| Formula | Space group | System | Theory | Remark | Shortest oxygen-nickel distance [Å] | Shortest oxygen-aluminum distance [Å] | Distance from O to the nearest ideal Al lattice site (vacant) [Å] |
|---|---|---|---|---|---|---|---|
| Ni3Al | Pm-3m, no. 221 | V_Al–O complex, O next to 4 Ni and 1 Al | DFT-r2SCAN | run without spin, though r2SCAN would give the crystal moments | 1.86 | 1.89 | 1.75 |